Computed values

LAK ΔSCF on r²SCAN geometries run on amorphous form of Ga2O3, Ga atom (with a share of the trapped electrons; neighbours O at 1.88, 1.98 and 2.04 Å; nearest metal Ga at 2.63 Å; 1.52 Å from the defect) at an O vacancy (charge 0; the missing O was bonded to 3 Ga; nearest metals Ga at 1.5 Å, Ga at 1.6 Å, Ga at 2.5 Å, Ga at 3.3 Å and Ga at 3.3 Å) (remark: not checked against measurements; a learned potential made the glass) finished: Ga 2p XPS binding energy shift vs. the mean over Ga atoms in the defect-free film = -0.43 eV
r²SCAN with HSE06 band edges run on ordered Hf0.5Zr0.5O2 [P-1], Al atom occupying a Hf lattice site (AlHf), ordered structure, atoms exchanged with the bulk elements (remark: not checked against measurements) finished: E_form (E_F at midgap) = 3.69 eV, favoured charge state with the Fermi energy at the middle of the band gap = -1 e
RPBE//r²SCAN+rVV10 run on Si(111) bearing one H per top Si atom, following adsorption of 5.2 HF per nm², removal of one surface atom as SiF4(g), A = 1.15 nm² per surface cell (remark: not checked against measurements; a rebuilt layer, which a real surface needn't reach; an upper bound) finished: ΔE_removal at the most favorable site found, with any ligands drawn from the surface = -0.34 eV
DFT-HSE06 run on tetragonal (P42/nmc) ZrO2 co-doped with Y on 3.12% and Ga on 3.12% of the cation sites, with compensating vacancies on 1.56% of the O sites, fully relaxed, single Zr30YGaO63 SQS (remark: not checked against measurements) finished: average high-frequency dielectric constant ε_∞ = 4.66
HSE06-D3//r²SCAN+rVV10 run on Zr(NMe2)4 adsorbed on a free monolayer of MoS2, with one top S in 16 missing, coverage 0.72 per nm², intact (remark: not checked against measurements; the gap nearly closes, so it's sensitive to the cell and method; a bond of the surface opens) finished: adsorption energy (negative if bound) = -1.25 eV
r²SCAN-D4//ωB97X-D3(BJ) run on the gas-phase dissociative ionization e⁻ + SbMe3 → SbMe2⁺ + CH3 + 2 e⁻ (remark: not checked against measurements) finished: thermochemical onset at 0 K = 9.89 eV
ωB97X-D3(BJ) run on gaseous Nb(NtBu)H2⁻, triplet, anion of: (tert-butylimido)dihydridoniobium finished: net atomic charge of niobium in the Hirshfeld scheme = 0.15 e, net Hirshfeld charge on the t-butylimido ligand = -0.57 e, Hirshfeld partial charge of each terminal H ligand at the Nb center = -0.29 e, Nb Hirshfeld spin population = 1.95, net spin on the NC(CH₃)₃ ligand by Hirshfeld partitioning = 0.00, Hirshfeld ρ_s per terminal H at the central Nb = 0.03
DD-PBE0 + transition-state theory with r²SCAN prefactors run on interstitial hydrogen in amorphous indium gallium zinc oxide (In:Ga:Zn = 2:2:1), 168-atom model no. 6 (remark: a learned potential made the glass; the activation energy is too high, to judge by measurements; corrected for the glass's own relaxation) finished: log₁₀(D / cm² s⁻¹) in charge state +1 at 100 °C = -18.4, log₁₀(D / cm² s⁻¹) in charge state +1 at 200 °C = -14.8, log₁₀(D / cm² s⁻¹) in charge state +1 at 300 °C = -12.5, log₁₀(D / cm² s⁻¹) in charge state +1 at 400 °C = -10.8
HSE06 ΔSCF on r²SCAN+rVV10 geometries run on α-cristobalite SiO2(101) with 4.9 single silanols per nm², Si atom (in C3H11HfO3Si; bonded to O and 3 C) of the adsorbed product of the step Hf-O-H* + SiMe3(NMe2) → Hf-O-SiMe3* + HNMe2 (earlier: HfCl4 binds at O-H and loses Cl as HCl, then H2O replaces the grafted group's Cl with OH, releasing HCl (three times)), coverage 0.61 per nm² (remark: its lab check passed, but had no case like this; the product may have lower forms) finished: Si 2p3/2 BE (vs. E_vac of the adsorbate-free surface, one-point calibration to experiment) = 106.14 eV, Si 2p3/2 CLS relative to the substrate component = -2.55 eV
r²SCAN with semicore states run on amorphous InGaZnO4 (cooled at 3 K/ps), O atom (bonded to 3 In and 1 Ga at 1.92 to 2.28 Å), defect-free, quenched sample 8 (remark: such values missed their lab check; a learned potential made the glass) finished: electric quadrupole coupling constant C_Q of the O-17 nucleus = -1.67 MHz
CCSD(T)//ωB97X-D3(BJ) run on gas-phase dissociation GaMe2(OH) → GaMe2 + OH (remark: not checked against measurements) finished: dissociation energy at 0 K = 4.76 eV
DFT-HSE06 run on O-site N in amorphous In-Zn mixed oxide ([In]:[Zn] = 1:5), O site originally coordinated by two Zn at 2.08 and 2.08 Å and two In at 2.20 and 2.31 Å (remark: a learned potential made the glass; not checked against measurements, and a related check on crystals missed; a single hole may be bound too weakly; one site in one model) finished: charge-state transition level (+/0) under the CBM = 0.59 eV, charge-state transition level (0/-) under the CBM = 0.86 eV, charge-state transition level (+/0) referenced to the VBM = 1.50 eV, charge-state transition level (0/-) referenced to the VBM = 1.23 eV
r²SCAN+rVV10 run on bare (0001) face of cobalt, reaction [C6H5N]H* + CoCp2 → [C6H5N]Co(C5H5)* + CpH (CoCp2 = bis(cyclopentadienyl)cobalt) at a full inhibitor layer of aniline (bound by aniline → C6H6N* + ½ H2; 2.0 per nm²), slab cell with a surface area of 1.47 nm² (remark: a spectator ligand has slipped on or left its metal) finished: QTAIM charge of the reacting N atom at the transition state = -1.20 e, QTAIM charge of the reacting H atom at the transition state = 0.01 e, QTAIM charge of the reacting Co atom at the transition state = 0.76 e, QTAIM charge of the reacting C atom at the transition state = 0.05 e
optB88-vdW on rev-vdW-DF2 geometries run on bare m-ZrO2(-111) surface, ordered monolayer of the thiol C11H24S (R-SH → RS* + H*, R = undecyl, H* on a surface anion), 4.51 molecules/nm², 2 per cell (remark: this kind of calculation missed its lab check; such changes were mostly too negative; protons moved, so the layer isn't quite the equation's product) finished: surface-dipole contribution to the work function change on coating (vacuum-level step, no band bending) = -0.66 eV
CCSD(T)//ωB97X-D3(BJ) run on gas-phase dissociative ionization e⁻ + GaMe(NHMe) → Ga(NHMe)⁺ + CH3 + 2 e⁻ (remark: not checked against measurements) finished: thermochemical onset at 0 K = 9.06 eV
DFT-PBEsol run on perovskite SrTiO3 with 4 Ba for Sr in 8 formula units, one quasi-random cell, (001) film clamped to the lattice of LaNiO3, space group P42mc, pseudocubic axes a ≤ b, single domain at 0 K and fixed strain (remark: the same calculation in r2SCAN+rVV10 missed its lab check; functionals give different forms of the perovskite cell; for one orientation of the dopants; the cell is polar, so this may be a frozen ferroelectric's response; omits the quantum motion that keeps real SrTiO3 non-polar) finished: through-thickness large-signal dielectric constant κ for a ±1 MV/cm field swing = 18.6, out-of-plane induced polarization at 1 MV/cm (stiffer sense) = 1.54 μC/cm2, stored energy density U (E = 1 MV/cm, out of plane, stiffer polarity) = 0.77 J/cm³
harmonic transition-state theory on r²SCAN+rVV10//rev-vdW-DF2 run on AlH2_ads → AlH_ads + H_ads on aluminum-terminated Al3Ta(110) (remark: the same calculation in rev-vdW-DF2 missed its lab check on barriers; the saddle has no imaginary mode on a rigid slab) finished: log10 of the rate constant of the forward reaction in s⁻¹ at 200 °C = 5.2, log10 of the rate constant of the forward reaction in s⁻¹ at 300 °C = 6.6, log10 of the rate constant of the forward reaction in s⁻¹ at 400 °C = 7.6
optB88-vdW//rev-vdW-DF2 run on hydrogen transfer from adsorbed NHNH to the N-terminated ε-TaN(10-11) surface to form adsorbed NHN (remark: the same calculation in rev-vdW-DF2 missed its lab check) finished: forward activation barrier from the adsorbed reactant = 1.31 eV, transition-state energy relative to the gas-phase reactant = -3.24 eV
r²SCAN + transition-state theory with a kT/h prefactor run on oxygen vacancy (V_O) close to the interface between amorphous HfO2 and amorphous In3GaZn2O8, 0.5 Å into the amorphous In3GaZn2O8 from interface 2, total charge +1, reaction: H in the O vacancy → the vacancy + H on a nearby anion (remark: one path at one site in one model; may include a change elsewhere in the stack; not checked against measurements) finished: log₁₀ of the forward reaction rate (s⁻¹) including zero-point energy at 125 °C = -4.0, log₁₀ of the forward reaction rate (s⁻¹) including zero-point energy at 400 °C = 3.1
ωB97M-V/C-PCM//B3LYP-D4 run on Si(CH3)2(OH)–OH + HF·H3O⁺ (aqueous Si–O cleavage, low-k OSG cluster model), 1 M pre-complexed etchant, +3 explicit H2O, direct reaction, no adduct formed (remark: this method missed its lab check) finished: G_rel of the reactant complex (RC) at 25 °C, with the infinitely separated reactants set to zero = 2.1 kJ/mol, G(TS) − G(separated reactants) for Si–F bond making, Si–O bond breaking and 3 H transfers at 25 °C = 53.0 kJ/mol, product-complex free energy at 25 °C, referenced to the free reactants = -22.2 kJ/mol
optB88-vdW//r²SCAN+rVV10 run on amorphous Si3N4, surface groups: 4.3 NH2/nm² + 4.3 NH/nm², reaction N-H* + Ru(tmm)(CO)3 → N-Ru(CO)3(tmm·H)* (Ru(tmm)(CO)3 = tricarbonyl(trimethylenemethane)ruthenium) at a full inhibitor layer of trichloro(propyl)silane (bound by Si(nPr)Cl3 + H* → SiC3H7Cl2* + HCl; 2.6 per nm²), less one molecule per cell,, slab cell with a surface area of 1.16 nm² (remark: not checked against measurements; its edge-sharing tetrahedra may be unusually reactive; one patch of a glass that a learned potential made; the slab has a lower form) finished: ΔE, separated reactants → adsorbed products = 0.60 eV
rev-vdW-DF2 with HSE06 band edges run on monoclinic As2Se3 [P21/c], La on As's site, on the 4e site with 3 Se neighbours at a mean 2.42 Å, with the pure elements as reservoirs (remark: not checked against measurements) finished: E_form (E_F at midgap) = -4.00 eV, favoured charge state with the Fermi energy at the middle of the band gap = 0.00 e
r²SCAN+rVV10 run on tetragonal (P42/nmc) Hf0.5Zr0.5O2 co-doped with 6.25 at.% Y and 6.25 at.% Ta (cation basis), in-plane lattice fixed to the polar phase's (001) plane at -2% biaxial strain, most stable orientation of this phase, one Hf14Zr14Y2Ta2O64 special quasirandom structure (remark: not checked against measurements) finished: average high-frequency dielectric constant ε_∞ = 4.92
rev-vdW-DF2 run on adsorbed CH2NH on Cu(111) (remark: this method missed its lab check on binding energies) finished: adsorption free energy in the harmonic approximation at 200 °C and 10 Pa = 0.43 eV, adsorption free energy in the harmonic approximation at 300 °C and 10 Pa = 0.66 eV, adsorption free energy in the harmonic approximation at 400 °C and 10 Pa = 0.89 eV
r²SCAN+rVV10 run on single adatom of Co on the Ta(110) substrate capped with one pseudomorphic Ti layer (remark: this method missed its lab check on metal adatoms; functionals disagree on its spin; the added element's arrangement is assumed) finished: adsorption energy relative to the free atom (negative = bound) = -4.284 eV
r²SCAN on PBEsol geometries run on titanium disilicide [Fddd], randomly distributed Ti_Si substitutional defects, 6.2 defects per 100 lattice sites, i.e. 9% of the Si sublattice finished: approximate percentage of the projected density of states at E_F on Ti atoms = 88 %, approximate percentage of the projected density of states at E_F on Si atoms = 12 %
HSE06 (relaxed in HSE06) run on O-site N in amorphous In-Ga mixed oxide ([In]:[Ga] = 1:2), at an O site with original Ga–O bond lengths of 1.87, 1.88 and 2.04 Å, E_F at the CBM, referenced to ½N2 and ½O2 (remark: a learned potential made the glass; not checked against measurements, and a related check on crystals missed; one site in one model) finished: E_f (q = +1) = 5.19 eV, E_f (q = 0) = 4.36 eV, E_f (q = -1) = 3.48 eV
DFT-PBEsol run on RuAl [Pm-3m], Al vacancy (remark: not checked against measurements; its lowest form is Ru vacancy plus Ru on Al's site; uses lower magnetic states in which it wasn't relaxed) finished: pair binding energy for Ru vacancy and Ru on Al's site (positive = bound) = 0.18 eV
LDA on r²SCAN+rVV10 geometries run on polar orthorhombic Pca2₁ HfO2 with Al on an Hf site paired with a vacant O site at the 180° domain wall on (100), with the tetragonal pattern reversed and the polar layers in register, charge +1, defect at (0, 0, 0) and (-0.25, -0.25, 0.25) of the non-polar parent's cell, 3-fold O site, one defect per 51 Å² of wall (remark: not checked against measurements; the wall slides freely from some places; uncorrected for its images' field, which can attract the wall) finished: E_b to the domain wall (positive if attractive) = 0.765 eV
DFT-r2SCAN run on arsenic substituted for silicon at the coincidence interface between silicon-terminated CoSi2(111) and nitrogen-terminated WC-structured TaN(0001), one impurity atom per 0.86 nm², near-coincidence match of 7:12 surface cells, in-plane rotation 10.9°, misfit accommodated by straining TaN -2.2% and -2.2% (remark: not checked against measurements; an idealized interface, with no sites tried inside the TaN; a lower structure may exist; the clean interface may be only metastable; the conductor would break within itself first; the fracture surfaces are metastable) finished: free surface segregation energy, bulk CoSi2 substitutional site → CoSi2 fracture surface (negative when surface-bound) = -1.47 eV
HSE06+rVV10 on r²SCAN+rVV10 geometries run on one hafnium atom on free-standing monolayer 1H-WS2 with a vacancy of one tungsten and all its six sulfur neighbours (remark: not checked against measurements; the empty opening is metastable; leaving the opening costs more) finished: activation energy for penetration of the sheet from the site where it lands = 0.21 eV
DFT (LDA) run on zb-AlN with 12.5% of the cations replaced by Be and 4.17% of the N sites left vacant for charge compensation, fully relaxed, single Al42Be6N46 SQS (remark: not checked against measurements) finished: ΔE relative to wurtzite = 80.1 meV per formula unit